crystal	symmetry	system	theory	result
AgNiTe	P4/nmm	on the lattice of NiCuTe	HISS	density of states within about 0.2 eV of the Fermi level 0.270 states/eV per atom
Ta2Zr2Ru	I4/mmm	on the lattice of Ta2Nb2Ru	PBEsol	density of states within about 0.2 eV of the Fermi level 0.923 states/eV per atom; Drude plasma energy (mean over directions) 6.080 eV; Drude plasma energy (in the basal plane) 6.810 eV; Drude plasma energy (along c) 4.261 eV; resistivity times mean free path, ρλ (mean over directions) 7.235 10⁻¹⁶ Ω m²; resistivity times mean free path, ρλ (in the basal plane) 5.837 10⁻¹⁶ Ω m²